Simulation summary

Task: estimate the PBEsol ΔSCF on r2SCAN+rVV10 geometries result for a C atom (bonded to 3 H and N; one of 6 alike) of intact adsorbed HfCp(NMe2)3 on bare monoclinic HfO2(001) (coverage 0.95 per nm²) (remark: its lab check passed, but had no case like this; the surface is metastable, as it has a lower form; partly dissociated, with a bond stretched by over 18%; a bond of the surface opens).
Answer: C 1s binding energy (referenced to the vacuum level of the adsorbate-free surface, calibrated to one measured line) 290.54 eV

Task: estimate the PBEsol result for the band of the O-H stretch of hydrogen-bonded OH bonded to Si (the lower in wavenumber of 2 such; one mode per cell) at the reacting site before the step Sn-O-H* + HfCl4 → Sn-O-HfCl3* + HCl (earlier: SnCl4 binds at O-H and loses Cl as HCl, then H2O replaces the grafted group's Cl with OH, releasing HCl (three times)) on α-cristobalite SiO2(101) with 4.9 single silanols per nm² (1.6 nm² cell).
Answer: mean internuclear distance r of the bonds taking part in the stretch 1.004 Å